DFT results

Ir4SiGe (Pmn21), +5.4% shear strain between [100] and [001]; v2-sregTM; calculated band gap: 0.00 eV
Bi₄CuPd₃Sr₂ (P4̄m2); MS-B86bl; calculated band gap: 0.00 eV
NbVO5 (Cc), +3% uniaxial strain along [010]; LAK (remark: doubtful); effective mass of electrons: 1.91 m0
CGeSiSn (I2₁2₁2₁), -1% uniaxial strain along [010]; HSE06; effective mass of electrons: 0.30 m0